Computed values

| formula | symmetry | functional | cell volume per atom [A^3/atom] |
|---|---|---|---|
| RhCu2O2F | P-3m1 | r²SCAN | 11.6 |
| MgTiNb2 intermetallic | P4/nmm | r²SCAN | 19.1 |
| YCoIn2 intermetallic | Pmma | r²SCAN | 21.5 |
| titanium gallium silicide (TiGa3Si2) | Imm2 | r²SCAN | 17.0 |